monoclinic Fe₇Pt₄Ni₃ (Pm, No. 6) was studied in PBEsol, where its mean distance from the Pt site to its 12 nearest neighbours equals 2.620 Å.